1. CdSiAsP (I212121, No. 24), wavelength: 1550: HSE06 with independent particles, at 1550 nm real part of the refractive index at 1550 nm from HSE06 bands (provided the direct gap exceeds the photon energy) 3.06, 1550 nm birefringence with the HSE06 hybrid functional (if the photon energy is less than the direct gap) 0.032